Calculated properties

Al (Fm-3m), F-H pair (F off-centre on a vacant Al site and interstitial H), 108-site supercell, 2.19 Å apart, sharing 2 host neighbours, F beside 3 Al, H beside 4 Al
functional: r²SCAN
change in relaxation volume upon pair formation: -0.4 Å3
largest displacement among the host lattice atoms: 0.20 Å
QTAIM atomic charge q(F): -1.03 e
minimum F-Al distance: 1.95 Å
displacement of F from the ideal lattice site: 1.55 Å
QTAIM atomic charge q(H): -1.11 e

Cu (Fm-3m), Ni-O pair (Ni on Cu's site and interstitial O), 108-site supercell, 3.15 Å apart, sharing 3 host neighbours, O beside 6 Cu
functional: r²SCAN
change in relaxation volume upon pair formation: -0.2 Å3
largest displacement among the host lattice atoms: 0.18 Å
QTAIM atomic charge q(Ni): -0.07 e
minimum Ni-Cu distance: 2.49 Å
displacement of Ni from the ideal lattice site: 0.05 Å
QTAIM atomic charge q(O): -1.14 e